Relaxed structures from a DFT study of a Mo vacancy near the interface of amorphous HfO2 on monolayer MoS2

They can include metastable forms and reference structures, such as a clean host or a free molecule. Learned potentials proposed many of the starting structures, and made any amorphous part.

A periodic cell (H8Hf46Mo15O96S32, charge -1, net moment 1 μB), relaxed in r2SCAN+rVV10:
197
Lattice="12.6898 0 0 0 10.9897 0 0 0 19.6023" pbc="T T T"
S 11.11 1.545 1.528
S 7.902 1.575 1.522
S 0.001 4.241 1.527
S 9.53 4.272 1.539
S 1.553 6.962 1.542
S 11.075 7.009 1.478
S 7.877 7.065 1.507
S 3.113 9.67 1.532
S 9.472 9.822 1.493
S 12.685 9.778 1.492
S 4.786 1.635 1.613
S 3.175 4.273 1.608
S 6.342 4.322 1.561
S 4.707 7.037 1.597
S 6.229 9.857 1.581
S 1.919 1.329 2.138
Mo 9.482 6.139 3.05
Mo 11.079 8.853 3.019
Mo 12.573 0.552 3.12
Mo 6.32 0.718 3.124
Mo 9.489 0.653 3.062
Mo 7.935 3.399 3.09
Mo 11.112 3.356 3.113
Mo 3.147 6.099 3.147
Mo 6.345 6.15 3.106
Mo 12.635 6.079 3.081
Mo 1.538 8.796 3.072
Mo 4.659 8.855 3.13
Mo 7.87 8.9 3.055
Mo 4.801 3.421 3.167
Mo 1.557 3.477 3.168
S 1.921 1.331 4.192
S 9.513 4.321 4.638
S 11.041 7.045 4.585
S 7.923 7.09 4.63
S 3.089 9.676 4.648
S 12.651 9.712 4.62
S 9.489 9.769 4.553
S 11.043 1.517 4.68
S 4.862 1.647 4.733
S 7.945 1.576 4.651
S 3.183 4.296 4.742
S 12.638 4.297 4.706
S 6.403 4.352 4.68
S 1.515 6.993 4.66
S 4.751 7.03 4.678
S 6.281 9.829 4.651
H 8.954 10.085 6.666
H 11.282 7.352 6.907
O 2.3 1.841 7.101
H 8.96 3.363 7.148
O 11.834 10.614 7.303
O 11.971 2.559 7.394
H 6.266 5.391 7.379
O 12.109 7.431 7.4
O 9.073 10.747 7.357
Hf 10.656 1.153 7.537
O 6.641 6.272 7.544
O 3.571 6.6 7.541
O 1.522 4.689 7.599
O 5.27 3.834 7.736
O 4.234 9.716 7.838
O 8.886 2.779 7.923
O 1.836 9.681 7.987
Hf 3.542 4.717 8.171
Hf 3.011 0.419 8.282
O 5.072 1.035 8.251
Hf 1.003 2.767 8.296
O 10.979 4.92 8.4
Hf 12.591 9.219 8.418
O 7.481 8.938 8.479
Hf 6.499 2.541 8.63
Hf 0.055 5.751 8.581
Hf 3.203 8.129 8.66
Hf 5.9 10.174 8.841
O 1.25 7.417 9.092
O 7.418 0.64 9.235
O 0.983 1.052 9.302
Hf 7.118 7.013 9.255
O 10.386 0.679 9.438
O 9.029 6.365 9.424
O 10.624 8.796 9.408
Hf 9.026 10.018 9.398
O 2.948 3.128 9.458
O 7.383 4.343 9.546
Hf 9.52 4.34 9.621
O 5.205 7.996 9.59
O 0.649 4.184 9.99
O 3.559 5.549 10.05
O 3.091 0.079 10.296
O 12.098 6.481 10.434
O 0.375 9.618 10.369
O 5.861 2.493 10.502
O 11.073 3.15 10.583
O 2.99 8.197 10.82
O 8.365 8.495 10.841
O 5.729 10.521 10.778
Hf 10.128 7.301 10.933
O 8.496 2.613 11.004
O 6.449 6.187 11.085
Hf 1.092 0.438 11.189
Hf 0.816 7.834 11.194
Hf 10.246 1.524 11.315
Hf 2.706 3.972 11.295
Hf 4.533 6.81 11.346
O 8.8 10.891 11.305
Hf 7.028 1.031 11.413
O 10.168 5.285 11.396
Hf 6.735 4.128 11.529
Hf 12.106 4.639 11.648
Hf 3.963 10.078 11.821
O 1.414 5.503 11.946
O 1.701 2.251 12.048
O 11.56 8.197 12.124
O 11.973 0.702 12.196
O 4.737 4.381 12.151
O 5.199 8.515 12.45
O 2.015 10.195 12.498
Hf 8.181 9.263 12.753
O 4.462 0.505 13.049
O 6.739 2.42 13.011
O 8.096 4.646 13.013
O 9.2 7.355 12.982
O 1.407 7.861 13.067
O 3.671 6.55 13.222
O 7.078 10.864 13.18
O 9.735 1.656 13.293
O 12.241 3.539 13.355
O 9.881 9.793 13.512
O 2.678 4.004 13.595
O 12.113 6.107 13.662
Hf 1.698 6.041 14.005
Hf 11.109 0.319 14.143
Hf 1.257 2.559 14.12
Hf 10.981 7.908 14.055
O 5.942 5.937 14.179
Hf 8.455 2.986 14.259
Hf 4.993 7.766 14.335
Hf 5.805 0.84 14.438
Hf 4.53 4.467 14.392
Hf 7.985 6.249 14.383
O 7.139 8.289 14.398
Hf 1.535 9.42 14.395
O 12.18 9.552 14.55
O 1.636 0.507 14.654
O 3.485 9.058 14.85
O 4.701 2.489 15.066
O 9.93 6.144 15.131
Hf 11.488 4.74 15.188
O 12.376 1.729 15.337
O 0.856 4.513 15.314
O 1.285 7.493 15.402
O 7.455 1.748 15.502
O 10.107 3.235 15.45
O 7.748 4.496 15.492
O 3.306 5.704 15.502
O 5.645 10.232 15.647
O 10.113 0.499 15.813
O 9.86 8.68 15.878
O 2.2 2.566 16.079
O 11.917 6.491 16.445
O 5.177 7.746 16.365
O 7.785 6.889 16.47
O 5.224 4.464 16.565
Hf 7.023 8.848 16.612
Hf 1.225 0.686 16.706
O 1.576 9.642 16.653
Hf 3.834 9.47 16.861
Hf 11.162 2.042 17.039
Hf 4.175 2.447 17.05
Hf 10.1 7.083 17.111
O 8.015 10.491 17.148
O 11.769 4.03 17.162
O 3.289 0.5 17.258
Hf 1.164 3.945 17.287
Hf 7.135 5.026 17.318
Hf 0.759 7.689 17.268
O 12.013 0.089 17.395
Hf 3.735 5.938 17.449
Hf 10.197 10.15 17.372
Hf 7.689 1.515 17.473
O 5.744 1.544 17.836
O 2.991 7.863 17.785
O 1.554 5.877 17.861
O 11.536 8.442 17.927
O 0.508 2.167 18.014
O 3.183 3.95 18.041
O 7.79 3.394 18.108
O 5.591 9.367 18.149
O 9.69 1.223 18.191
O 9.095 5.631 18.221
O 8.875 8.48 18.255
O 5.6 6.009 18.506
H 5.787 10.176 18.642
H 9.467 4.87 18.684
H 5.733 6.721 19.145
H 8.734 8.274 19.186

A periodic cell (H8Hf46Mo15O96S32), relaxed in r2SCAN+rVV10:
197
Lattice="12.6898 0 0 0 10.9897 0 0 0 19.6023" pbc="T T T"
S 2.97 9.439 1.437
S 7.728 1.313 1.548
S 1.353 6.71 1.492
S 4.539 6.725 1.544
S 7.702 6.806 1.547
S 10.883 6.789 1.53
S 12.482 9.547 1.503
S 1.279 1.329 1.588
S 4.601 1.334 1.617
S 10.852 1.323 1.575
S 6.14 4.047 1.574
S 12.456 4.031 1.574
S 9.303 4.053 1.552
S 6.116 9.548 1.571
S 9.3 9.555 1.576
S 2.944 3.939 1.656
Mo 1.369 8.53 3.01
Mo 6.147 0.412 3.116
Mo 9.284 0.396 3.12
Mo 12.449 0.394 3.085
Mo 7.73 3.146 3.114
Mo 10.865 3.155 3.134
Mo 2.948 5.86 3.121
Mo 6.139 5.88 3.118
Mo 9.291 5.89 3.095
Mo 12.464 5.877 3.1
Mo 4.529 8.537 3.061
Mo 7.695 8.621 3.117
Mo 10.917 8.618 3.084
Mo 1.283 3.087 3.201
Mo 4.62 3.103 3.188
S 2.945 10.361 3.257
S 10.875 6.801 4.638
S 9.315 9.514 4.628
S 12.565 9.53 4.603
S 1.255 1.334 4.705
S 7.721 1.314 4.681
S 10.851 1.3 4.673
S 4.661 1.364 4.746
S 2.963 4.012 4.709
S 6.187 4.083 4.697
S 9.291 4.079 4.683
S 12.42 4.097 4.698
S 1.388 6.813 4.655
S 4.518 6.804 4.67
S 7.719 6.809 4.67
S 6.053 9.549 4.661
H 9.013 10.114 6.696
H 11.224 7.462 7.007
O 2.476 2.078 7.237
H 9.001 3.415 7.16
O 11.877 10.673 7.258
O 12.028 2.601 7.354
H 6.265 5.444 7.442
O 12.115 7.537 7.371
O 9.125 10.803 7.363
Hf 10.704 1.204 7.55
O 1.562 4.787 7.608
O 6.673 6.322 7.554
O 3.614 6.641 7.623
O 5.304 3.898 7.79
O 4.288 9.815 7.811
O 8.924 2.825 7.931
O 1.885 9.798 7.951
Hf 3.078 0.54 8.312
O 5.143 1.111 8.276
Hf 1.013 2.876 8.344
Hf 3.567 4.744 8.267
O 10.991 5.013 8.345
Hf 12.641 9.311 8.408
O 7.542 8.991 8.483
Hf 0.077 5.843 8.57
Hf 3.234 8.243 8.633
Hf 6.567 2.607 8.657
Hf 5.955 10.229 8.848
O 1.275 7.534 9.06
O 7.478 0.692 9.251
O 1.016 1.127 9.292
Hf 7.179 7.058 9.265
O 10.455 0.725 9.45
O 9.09 6.451 9.428
O 10.685 8.862 9.412
Hf 9.078 10.075 9.412
O 2.953 3.222 9.585
O 7.451 4.427 9.559
Hf 9.585 4.417 9.612
O 5.272 8.108 9.575
O 0.566 4.281 9.905
O 3.683 5.577 10.151
O 3.145 0.196 10.316
O 12.172 6.567 10.449
O 0.424 9.726 10.361
O 5.928 2.561 10.524
O 11.104 3.21 10.581
O 3.035 8.314 10.766
O 5.771 10.592 10.783
Hf 10.194 7.372 10.945
O 8.422 8.559 10.857
O 8.54 2.673 11.012
O 6.478 6.249 11.099
Hf 1.146 0.544 11.19
Hf 0.858 7.956 11.179
Hf 10.293 1.587 11.323
Hf 4.595 6.992 11.303
O 8.856 10.952 11.32
Hf 7.083 1.086 11.43
Hf 2.921 4.022 11.443
O 10.238 5.358 11.384
Hf 6.827 4.185 11.556
Hf 12.182 4.695 11.637
Hf 4.018 10.213 11.858
O 1.496 5.462 11.964
O 1.773 2.326 12.093
O 11.624 8.288 12.133
O 12.032 0.782 12.204
O 4.865 4.283 12.281
O 5.218 8.626 12.49
O 2.055 10.273 12.493
Hf 8.251 9.326 12.768
O 6.845 2.462 13.042
O 8.182 4.708 13.034
O 9.27 7.42 12.996
O 1.496 7.915 13.038
O 4.527 0.651 13.052
O 3.744 6.579 13.147
O 7.123 10.906 13.189
O 9.8 1.721 13.305
O 12.299 3.605 13.371
O 9.947 9.861 13.528
O 12.188 6.179 13.649
O 2.773 4.054 13.684
Hf 1.78 6.102 13.991
Hf 11.175 0.384 14.144
Hf 1.318 2.623 14.143
Hf 11.054 7.967 14.067
O 6.015 5.985 14.2
Hf 8.531 3.048 14.282
Hf 5.02 7.78 14.339
Hf 4.633 4.498 14.446
Hf 8.05 6.316 14.395
O 7.18 8.349 14.4
Hf 1.599 9.485 14.385
Hf 5.889 0.92 14.454
O 12.249 9.614 14.563
O 1.707 0.571 14.673
O 3.554 9.134 14.839
O 4.783 2.538 15.14
O 9.99 6.196 15.136
Hf 11.563 4.81 15.171
O 0.933 4.596 15.325
O 12.442 1.791 15.351
O 1.376 7.566 15.382
O 7.521 1.821 15.538
O 10.183 3.301 15.466
O 7.809 4.559 15.514
O 3.435 5.859 15.481
O 5.704 10.333 15.672
O 10.179 0.57 15.817
O 9.915 8.745 15.881
O 2.264 2.63 16.114
O 11.983 6.603 16.389
O 5.239 7.833 16.371
O 7.851 6.964 16.479
O 5.286 4.536 16.611
Hf 7.082 8.929 16.589
Hf 1.277 0.754 16.721
O 1.641 9.707 16.65
Hf 3.895 9.552 16.848
Hf 11.223 2.126 17.041
Hf 4.231 2.5 17.106
Hf 10.163 7.144 17.109
O 11.829 4.132 17.162
Hf 0.816 7.769 17.241
O 8.075 10.563 17.166
O 3.341 0.564 17.3
Hf 1.224 4.023 17.293
Hf 7.203 5.101 17.331
O 12.072 0.153 17.411
Hf 3.806 6.031 17.448
Hf 10.257 10.219 17.357
Hf 7.747 1.589 17.506
O 1.621 5.97 17.838
O 3.071 7.962 17.837
O 5.801 1.6 17.91
O 11.598 8.494 17.939
O 0.536 2.252 18.007
O 3.246 4.048 18.059
O 5.65 9.478 18.149
O 9.747 1.308 18.2
O 7.825 3.469 18.154
O 9.172 5.688 18.232
O 8.945 8.542 18.254
O 5.689 6.149 18.508
H 5.844 10.351 18.524
H 9.548 4.9 18.642
H 5.862 6.987 18.955
H 8.841 8.403 19.201

A periodic cell (H8Hf46Mo15O96S32), relaxed in r2SCAN+rVV10:
197
Lattice="12.6898 0 0 0 10.9897 0 0 0 19.6023" pbc="T T T"
S 12.635 9.65 1.433
S 1.421 1.402 1.514
S 10.951 1.438 1.508
S 12.598 4.123 1.53
S 9.397 4.153 1.514
S 1.503 6.809 1.513
S 7.778 6.918 1.516
S 10.995 6.888 1.459
S 3.091 9.491 1.453
S 9.386 9.679 1.494
S 7.769 1.415 1.552
S 3.07 4.066 1.636
S 6.211 4.143 1.584
S 4.623 6.861 1.599
S 6.158 9.7 1.614
S 4.572 1.393 1.708
Mo 12.591 0.525 2.983
Mo 9.399 6.005 3.042
Mo 1.526 8.685 3.003
Mo 11.022 8.741 2.991
Mo 9.397 0.498 3.062
Mo 7.835 3.255 3.098
Mo 10.98 3.255 3.079
Mo 3.055 5.93 3.141
Mo 6.244 5.986 3.117
Mo 12.57 5.978 3.053
Mo 4.589 8.699 3.136
Mo 7.801 8.748 3.077
Mo 6.211 0.548 3.197
Mo 1.439 3.193 3.178
Mo 4.684 3.205 3.197
S 12.635 9.653 4.522
S 1.469 1.401 4.598
S 10.985 1.398 4.609
S 9.419 4.197 4.637
S 12.534 4.19 4.647
S 1.449 6.891 4.631
S 7.844 6.928 4.635
S 10.982 6.935 4.566
S 3.03 9.61 4.607
S 9.445 9.626 4.563
S 7.883 1.434 4.665
S 3.065 4.11 4.738
S 6.295 4.182 4.691
S 4.651 6.863 4.687
S 6.217 9.649 4.69
S 4.825 1.474 4.848
H 9.017 10.08 6.683
H 11.194 7.428 6.997
O 2.44 2.035 7.225
H 8.986 3.39 7.154
O 11.833 10.633 7.239
O 12.005 2.565 7.331
O 9.088 10.778 7.344
H 6.245 5.414 7.42
O 12.083 7.502 7.367
Hf 10.675 1.175 7.546
O 6.664 6.286 7.531
O 1.532 4.751 7.6
O 3.588 6.603 7.611
O 5.273 3.863 7.779
O 4.254 9.781 7.813
O 8.905 2.79 7.916
O 1.85 9.766 7.956
Hf 3.044 0.503 8.31
O 5.109 1.073 8.273
Hf 0.982 2.84 8.337
Hf 3.537 4.709 8.256
O 10.96 4.975 8.337
Hf 12.605 9.278 8.397
O 7.513 8.955 8.473
Hf 6.532 2.57 8.647
Hf 0.046 5.807 8.563
Hf 3.2 8.204 8.62
Hf 5.925 10.191 8.841
O 1.242 7.498 9.051
O 7.448 0.655 9.241
O 0.975 1.092 9.286
Hf 7.149 7.021 9.25
O 10.426 0.693 9.44
O 9.059 6.413 9.421
O 10.65 8.828 9.402
Hf 9.045 10.04 9.403
O 7.422 4.383 9.548
O 2.92 3.181 9.573
Hf 9.555 4.38 9.606
O 5.243 8.066 9.562
O 0.531 4.243 9.895
O 3.648 5.536 10.142
O 3.108 0.164 10.314
O 12.14 6.531 10.443
O 0.383 9.69 10.352
O 5.896 2.521 10.514
O 11.07 3.171 10.576
O 3.004 8.277 10.753
O 8.389 8.521 10.847
O 5.736 10.555 10.775
Hf 10.161 7.335 10.938
O 8.506 2.633 11.009
O 6.444 6.206 11.085
Hf 1.11 0.504 11.184
Hf 0.825 7.923 11.171
Hf 10.26 1.549 11.321
Hf 4.562 6.953 11.29
O 8.826 10.914 11.311
Hf 7.052 1.047 11.423
Hf 2.888 3.978 11.434
O 10.205 5.321 11.376
Hf 6.793 4.144 11.547
Hf 12.149 4.657 11.633
Hf 3.981 10.171 11.85
O 1.462 5.412 11.957
O 1.737 2.285 12.084
O 11.59 8.249 12.127
O 11.997 0.74 12.202
O 4.831 4.236 12.27
O 5.182 8.585 12.48
O 2.016 10.226 12.483
Hf 8.214 9.281 12.761
O 6.806 2.418 13.036
O 8.149 4.662 13.026
O 9.234 7.377 12.985
O 1.462 7.869 13.028
O 4.486 0.601 13.053
O 3.708 6.535 13.132
O 7.087 10.863 13.18
O 9.761 1.675 13.301
O 12.261 3.56 13.363
O 9.909 9.815 13.524
O 12.148 6.132 13.633
O 2.739 4.006 13.676
Hf 1.747 6.056 13.982
Hf 11.137 0.338 14.143
Hf 1.279 2.578 14.136
Hf 11.018 7.923 14.06
O 5.978 5.938 14.185
Hf 8.491 3.003 14.279
Hf 4.983 7.733 14.329
Hf 5.852 0.871 14.45
Hf 4.599 4.448 14.436
Hf 8.012 6.271 14.385
O 7.144 8.303 14.387
Hf 1.565 9.438 14.38
O 12.213 9.568 14.558
O 1.665 0.525 14.664
O 3.521 9.092 14.838
O 4.745 2.488 15.133
O 9.952 6.151 15.126
Hf 11.525 4.766 15.16
O 12.401 1.745 15.345
O 0.895 4.551 15.316
O 1.338 7.518 15.371
O 7.483 1.775 15.536
O 10.143 3.257 15.458
O 7.766 4.513 15.506
O 3.4 5.811 15.466
O 5.674 10.295 15.683
O 10.138 0.522 15.816
O 9.863 8.703 15.879
O 2.219 2.581 16.106
O 11.945 6.563 16.372
O 5.214 7.788 16.354
O 7.81 6.912 16.467
O 5.246 4.488 16.602
Hf 7.055 8.88 16.585
O 1.603 9.662 16.642
Hf 1.237 0.705 16.714
Hf 3.866 9.501 16.85
Hf 11.181 2.08 17.035
Hf 4.189 2.449 17.099
Hf 10.126 7.099 17.097
O 11.786 4.088 17.153
Hf 0.783 7.723 17.233
O 8.037 10.52 17.179
O 3.303 0.517 17.291
Hf 1.179 3.975 17.287
Hf 7.158 5.057 17.323
O 12.03 0.108 17.407
Hf 3.763 5.974 17.437
Hf 10.216 10.173 17.362
Hf 7.703 1.544 17.505
O 1.571 5.917 17.84
O 3.029 7.895 17.783
O 5.76 1.572 17.919
O 11.557 8.45 17.929
O 0.492 2.205 18.003
O 7.793 3.429 18.145
O 3.2 3.993 18.052
O 9.708 1.267 18.2
O 9.131 5.65 18.224
O 8.896 8.487 18.247
O 5.628 9.377 18.156
O 5.632 6.098 18.51
H 9.508 4.856 18.622
H 5.828 10.213 18.603
H 5.787 6.947 18.944
H 8.756 8.283 19.177

A periodic cell (H8Hf46Mo15O96S32), relaxed in r2SCAN+rVV10:
197
Lattice="12.6898 0 0 0 10.9897 0 0 0 19.6023" pbc="T T T"
S 11.095 1.196 1.445
S 0.046 4.024 1.433
S 7.89 1.16 1.534
S 9.525 3.947 1.484
S 7.937 6.688 1.544
S 11.164 6.726 1.479
S 0.129 9.473 1.478
S 9.585 9.454 1.547
S 3.237 3.936 1.561
S 6.331 3.923 1.554
S 1.695 6.725 1.55
S 4.789 6.739 1.642
S 6.404 9.416 1.63
S 1.68 1.2 1.687
S 4.67 1.068 1.767
S 3.308 9.61 1.771
Mo 12.677 0.389 2.958
Mo 11.15 3.049 3.012
Mo 1.514 3.063 2.976
Mo 9.569 5.784 3.039
Mo 11.211 8.55 3.044
Mo 9.554 0.312 3.073
Mo 4.795 2.961 3.119
Mo 7.95 3.015 3.063
Mo 0.048 5.807 3.06
Mo 3.218 5.773 3.146
Mo 6.381 5.751 3.138
Mo 8.016 8.501 3.129
Mo 1.709 8.556 3.077
Mo 6.421 0.204 3.204
Mo 4.903 8.513 3.239
S 11.169 1.261 4.596
S 3.119 3.838 4.631
S 0.017 3.938 4.596
S 9.574 3.949 4.585
S 11.151 6.71 4.587
S 9.647 9.441 4.607
S 0.126 9.579 4.565
S 8.017 1.227 4.672
S 6.387 3.901 4.665
S 4.824 6.622 4.743
S 8.024 6.65 4.654
S 1.612 6.719 4.656
S 6.508 9.387 4.769
S 4.934 1.186 4.929
S 3.277 9.256 4.918
S 3.036 0.325 5.086
H 8.996 10.08 6.688
H 11.138 7.5 7.006
H 8.925 3.443 7.143
O 2.366 2.143 7.221
O 11.791 10.694 7.232
O 9.046 10.794 7.333
O 11.925 2.626 7.355
H 6.189 5.496 7.407
O 12.029 7.575 7.369
Hf 10.61 1.223 7.529
O 6.618 6.361 7.529
O 1.474 4.822 7.598
O 3.539 6.665 7.622
O 5.217 3.93 7.77
O 4.212 9.84 7.82
O 8.835 2.849 7.908
O 1.802 9.828 7.941
Hf 2.982 0.578 8.276
O 5.053 1.145 8.255
Hf 0.908 2.915 8.344
Hf 3.479 4.767 8.261
O 10.911 5.045 8.339
Hf 12.559 9.346 8.399
O 7.456 9.017 8.485
Hf 6.483 2.644 8.643
Hf 12.684 5.882 8.563
Hf 3.155 8.268 8.627
Hf 5.875 10.264 8.844
O 1.192 7.569 9.052
O 7.399 0.725 9.228
O 0.935 1.155 9.273
Hf 7.096 7.083 9.255
O 10.371 0.757 9.424
O 9.009 6.481 9.424
O 10.602 8.893 9.405
Hf 8.994 10.098 9.402
O 7.369 4.458 9.545
O 2.865 3.248 9.581
Hf 9.505 4.447 9.605
O 5.191 8.128 9.572
O 0.483 4.32 9.898
O 3.6 5.601 10.146
O 3.065 0.216 10.287
O 12.091 6.6 10.446
O 0.339 9.759 10.352
O 5.849 2.59 10.51
O 11.027 3.239 10.572
O 2.953 8.338 10.759
O 5.695 10.625 10.777
Hf 10.113 7.401 10.94
O 8.342 8.588 10.852
O 8.463 2.704 10.996
O 6.398 6.274 11.093
Hf 1.071 0.574 11.175
Hf 0.776 7.991 11.174
Hf 10.216 1.614 11.31
Hf 4.514 7.015 11.298
O 8.779 10.984 11.305
Hf 7.009 1.118 11.418
Hf 2.84 4.049 11.438
O 10.156 5.386 11.376
Hf 6.745 4.214 11.547
Hf 12.101 4.726 11.635
Hf 3.934 10.238 11.837
O 1.414 5.486 11.961
O 1.692 2.352 12.084
O 11.543 8.32 12.127
O 11.953 0.809 12.189
O 4.785 4.31 12.272
O 5.133 8.655 12.481
O 1.973 10.299 12.48
Hf 8.168 9.353 12.763
O 4.44 0.666 13.044
O 6.763 2.488 13.029
O 8.101 4.733 13.024
O 9.19 7.448 12.988
O 1.414 7.941 13.032
O 3.662 6.606 13.142
O 7.043 10.937 13.177
O 9.719 1.749 13.29
O 12.217 3.63 13.365
O 9.866 9.89 13.518
O 12.102 6.204 13.641
O 2.692 4.078 13.678
Hf 1.698 6.129 13.987
Hf 11.095 0.413 14.134
Hf 1.236 2.649 14.137
Hf 10.972 7.996 14.06
O 5.932 6.014 14.191
Hf 8.447 3.071 14.275
Hf 4.94 7.812 14.334
Hf 5.803 0.939 14.444
Hf 4.552 4.525 14.438
Hf 7.968 6.343 14.386
O 7.099 8.376 14.392
Hf 1.519 9.511 14.38
O 12.168 9.644 14.553
O 1.624 0.596 14.664
O 3.47 9.157 14.843
O 4.698 2.558 15.125
O 9.908 6.223 15.128
Hf 11.479 4.835 15.166
O 12.361 1.816 15.347
O 0.849 4.622 15.32
O 1.281 7.591 15.377
O 7.434 1.845 15.531
O 10.099 3.325 15.456
O 7.724 4.583 15.5
O 3.349 5.883 15.472
O 5.623 10.361 15.675
O 10.097 0.595 15.807
O 9.829 8.77 15.871
O 2.174 2.653 16.107
O 11.897 6.619 16.394
O 5.161 7.86 16.365
O 7.767 6.983 16.469
O 5.204 4.556 16.593
Hf 7 8.949 16.597
O 1.556 9.733 16.645
Hf 1.194 0.777 16.715
Hf 3.814 9.573 16.854
Hf 11.136 2.146 17.034
Hf 4.147 2.524 17.091
Hf 10.078 7.17 17.1
O 11.744 4.146 17.157
Hf 0.733 7.794 17.24
O 7.995 10.59 17.156
O 3.259 0.59 17.291
Hf 1.135 4.045 17.291
Hf 7.122 5.121 17.319
Hf 10.172 10.241 17.35
O 11.987 0.179 17.404
Hf 3.719 6.051 17.438
Hf 7.659 1.609 17.5
O 1.528 5.989 17.84
O 2.98 7.972 17.804
O 5.715 1.646 17.92
O 11.503 8.525 17.93
O 0.461 2.269 18.019
O 3.158 4.069 18.043
O 7.761 3.492 18.135
O 9.665 1.331 18.194
O 9.096 5.708 18.217
O 8.838 8.563 18.243
O 5.57 9.486 18.16
O 5.598 6.149 18.495
H 9.474 4.916 18.619
H 5.759 10.341 18.575
H 5.753 6.96 18.996
H 8.731 8.405 19.187
